Computed values

rev-vdW-DF2 gives GaHg2Y3 (#123) a mean atomic volume of 25 A^3/atom. GGA-PBEsol predicts that CsLiS (P4/nmm) (remark: without LO-TO splitting) has a top zone-centre optical mode of 382 1/cm.